Computed values

Task: estimate the hybrid DFT (HSE06) result for a Cu atom occupying a Zn lattice site adjacent to an O vacancy in ZnO (charge +2, spin 1/2, about Cs symmetry, nucleus: Zn with 4 O at 1.95 to 1.97 Å, 3.33 Å from the atom with the most spin, mean of 2 alike).
Answer: zinc-67 nuclear quadrupole coupling constant (NQCC) -4.59 MHz, quadrupole asymmetry parameter 0.78, ∫(ρ↑ − ρ↓) dV over the atom's Voronoi cell 0.000 electrons and d-orbital spin population in the atom's PAW sphere 0.001 electrons

Task: estimate the r2SCAN on HSE06 geometries result for an Os atom occupying a Ga lattice site in monoclinic ZnGaInO4 in P2/m, no. 10 (Ga and Zn ordered in rows, charge +3, spin 1, about Cs symmetry, nucleus: Zn with 4 O at 1.91 to 2.10 Å, 3.32 Å from the atom with the most spin, mean of 2 alike).
Answer: zinc-67 nuclear quadrupole coupling constant (NQCC) 19.3 MHz and ∫(ρ↑ − ρ↓) dV over the atom's Voronoi cell 0.007 electrons

Q: What does DD-PBE0 on HSE06 geometries give for substitutional Zn adjacent to substitutional Zn in Si (charge -1, spin 1/2, about C2h symmetry, nucleus: Zn with 3 Si at 2.33 to 2.38 Å and 1 Zn at 2.87 Å, part of the defect, 2.38 Å from the atom with the most spin, mean of 2 alike) (remark: probably depends on the cell's size)?
A: The zinc-67 nuclear quadrupole coupling constant (NQCC) is 58.4 MHz and the ∫(ρ↑ − ρ↓) dV over the atom's Voronoi cell is 0.055 electrons.